Computed values

crystal	space group	method	enthalpy of formation [eV atom⁻¹]
ScInSe2	R-3m	SevenNet-0 (machine-learned potential)	-1.20